DFT results

| formula | symmetry | case | method | result |
|---|---|---|---|---|
| orthorhombic W3V2CN4 | Amm2 | - | DFT (r2SCAN) | lattice constant a 2.773 Å; lattice constant b 2.839 Å; lattice constant c 24.42 Å |
| AlGdO3 perovskite | Pnma | Al-site Sn (Sn_Al), 1 in every 8 substituted | DFT (PBEsol) | lattice constant a 5.376 Å; lattice constant b 7.510 Å; lattice constant c 5.284 Å; mean distance from the doped site to its 6 nearest neighbours 2.023 Å; change in volume per atom 3.465 % |
| hexagonal Fe2Mn3Ge3 | P6_3/mcm | - | DFT (PBEsol) | lattice constant a 6.997 Å; lattice constant c 4.783 Å; density 8.096 g/cm³; mean distance to the nearest neighbour 2.407 Å; mean distance from Fe to its 8 nearest neighbours 2.442 Å |
| trigonal Cd2MgTe3 | P3m1 | - | DFT (r2SCAN) | lattice constant a 4.619 Å; lattice constant c 22.57 Å |
| Mg2TiO4 | P4122 | As substituting for Mg (6-fold site), 1 in 8 | hybrid DFT (HSE06) | lattice constant a 6.008 Å; lattice constant c 8.526 Å; mean distance from the doped site to its 6 nearest neighbours 2.162 Å; change in volume per atom 2.960 % |
| monoclinic ZnCu2Sr2 | C2/m | - | DFT (PBEsol) | lattice constant a 7.216 Å; lattice constant b 9.438 Å; lattice constant c 4.275 Å; density 5.195 g/cm³; mean distance to the nearest neighbour 2.769 Å; mean distance from Cu to its 3 nearest neighbours 2.496 Å |
| monoclinic AlBAs2 | Cm | B-site Ge (Ge_B) (site 3 of 3), 1 in every 8 substituted | DFT (r2SCAN) | lattice constant a 13.20 Å; lattice constant b 7.518 Å; lattice constant c 6.434 Å; mean distance from the doped site to its 4 nearest neighbours 2.474 Å; change in volume per atom 3.099 % |
| tetragonal Al2ZnTe4 | P-42m | Al-site Ga (Ga_Al), 1 in every 8 substituted | DFT (r2SCAN) | lattice constant a 5.945 Å; lattice constant c 6.094 Å; mean distance from the doped site to its 4 nearest neighbours 2.651 Å; change in volume per atom -0.103 % |